Calculated properties

- Rb4Ta3NbO12 [Im-3m]: r²SCAN (remark: without LO-TO splitting) maximum zone-center phonon frequency (no LO-TO splitting) 837 1/cm
- rhombohedral magnesium telluride (MgTe) [R-3m], under uniaxial strain of +2% in the [11-20] direction, other dimensions fixed: HSE06+D3 (remark: without LO-TO splitting) maximum zone-center phonon frequency (no LO-TO splitting) 251 1/cm
- orthorhombic calcium peroxide (CaO2) [Pna2_1]: r²SCAN+D3(BJ)-ATM (remark: without LO-TO splitting) maximum zone-center phonon frequency (no LO-TO splitting) 893 1/cm
- trigonal LaScNi2Ga2 [P-3m1]: MACE-MPA-0 (machine-learned potential) (remark: without LO-TO splitting) maximum zone-center phonon frequency (no LO-TO splitting) 221 1/cm
- rhombohedral RbMgZnBO3Br2 [R3]: PBEsol (remark: without LO-TO splitting) maximum zone-center phonon frequency (no LO-TO splitting) 1248 1/cm
- tetragonal Sc2TeSe3 [P-4m2]: PBEsol (remark: without LO-TO splitting) maximum zone-center phonon frequency (no LO-TO splitting) 219 1/cm
- HfCuPd3Zn [R3m], on the lattice of HfMn3CuZn: PET-OMat-S (machine-learned potential) (remark: without LO-TO splitting) maximum zone-center phonon frequency (no LO-TO splitting) 508 1/cm
- trigonal Sn3Ge8Si [P3m1], shear strain of +4.5% between the [11-20] and [0001] directions: r²SCAN (remark: without LO-TO splitting) maximum zone-center phonon frequency (no LO-TO splitting) 370 1/cm